First-principles data

Calculations on a surface Pt atom (bonded to 9 Pt, and to Cl of the adsorbate; 0.1 Å above the adsorbate-free surface's top heavy atom) beside reacted ClF3 (split into ClF (on Pt) and 2 × F (on Pt)) on clean (111) surface of platinum (coverage 0.94 per nm²) with RPBE ΔSCF on r2SCAN+rVV10 geometries (remark: its lab check passed, but had no case like this; other products may be lower) yield a core-level Pt 4f7/2 binding energy (from the Fermi level, calibrated to one measured line) of 71.19 eV and a core-level Pt 4f7/2 binding-energy shift (relative to the substrate's own line) of 0.12 eV.